Computed values

Q: What does HSE06 on r2SCAN geometries give for a Ga atom (bonded to 5 O; 3.89 Å from the defect) at interstitial H (charge -1; as H on metal; nearest metals Ga at 1.6 Å, Zn at 1.9 Å, Ga at 3.0 Å, Ga at 3.2 Å and Ga at 3.2 Å) in a-Ga-Zn-O (cation ratio Ga:Zn = 5:1) (remark: such values missed their lab check; a learned potential made the glass; usually not the lowest form at this charge)?
A: The quadrupole coupling C_Q of ⁷¹Ga is -22.1 MHz.